tetragonal CuGeHf (space group I4/mmm, #139) by r²SCAN -> Hf-projected ⟨ω_ph⟩ 125 cm-1, Cu-projected ⟨ω_ph⟩ 149 cm-1, Ge-projected ⟨ω_ph⟩ 200 cm-1
AlB2-type vanadium diboride (space group P6/mmm, #191) by r²SCAN -> V-projected ⟨ω_ph⟩ 283 cm-1, B-projected ⟨ω_ph⟩ 672 cm-1
Zn2GaCr3Se8 (space group R-3m) by r²SCAN -> Zn-projected ⟨ω_ph⟩ 141 cm-1, Ga-projected ⟨ω_ph⟩ 141 cm-1, Cr-projected ⟨ω_ph⟩ 227 cm-1, Se-projected ⟨ω_ph⟩ 161 cm-1
Mo5Ge3C (space group P63/mcm) by r²SCAN -> Mo-projected ⟨ω_ph⟩ 180 cm-1, Ge-projected ⟨ω_ph⟩ 201 cm-1, C-projected ⟨ω_ph⟩ 545 cm-1